First-principles data

Formula & Space group & System & Theory & Remark & Defect formation enthalpy ΔH$_{f}$ [eV] \\
\hline
SnSi$_{5}$C$_{2}$Ge$_{4}$ & P3m1 & neutral vacant C site (4-fold site), 36-atom supercell, elemental reference states & r2SCAN+SOC & - & 0.06 \\
PtZn$_{3}$ intermetallic & Pm$\bar{3}$m & neutral vacant Pt site, 32-atom supercell, Zn-rich conditions & rev-vdW-DF2 & doubtful: it includes the strain energy of another functional's geometry & 0.12 \\
La$_{2}$AgZn$_{3}$Ga$_{4}$ intermetallic & P$\bar{4}$m2 & neutral vacant Zn site (4-fold site), 30-atom supercell, elemental reference states & PET-OMAD-S (machine-learned potential) & - & 1.28 \\
Mg$_{2}$Au$_{9}$Ag intermetallic & P4/mmm & neutral vacant Ag site, 48-atom supercell, elemental reference states & DFT-r2SCAN & - & 0.55 \\
ordered PtSe$_{1.8}$Te$_{0.2}$ & P1 & neutral Pt antisite on the Se site (site 7 of 9), 30-atom supercell, elemental reference states & DFT (LDA) & doubtful: it includes the strain energy of another functional's geometry & 1.72 \\
CoC$_{4}$N$_{2}$H$_{4}$Cl$_{2}$ & - & neutral N antisite on the C site in a sheet, 26-atom supercell, elemental reference states & SevenNet-0 (machine-learned potential) & - & 0.25 \\
La$_{6}$BiAs$_{3}$Te$_{2}$ & P$\bar{1}$ & neutral Te antisite on the As site (site 2 of 2), 36-atom supercell, elemental reference states & r2SCAN+SOC & doubtful: it includes the strain energy of another functional's geometry & 0.18 \\
In$_{7}$PAs$_{4}$Sb$_{2}$ & P1 & neutral vacant Sb site (site 2 of 2), 28-atom supercell, elemental reference states & DFT-HSE06 & doubtful: it includes the strain energy of another functional's geometry & 2.55 \\